Calculated properties

Q: What does r2SCAN+rVV10 give for ZnBa2As2 (110) (Ibam, #72)?
A: The surface energy is 0.6 J/m2.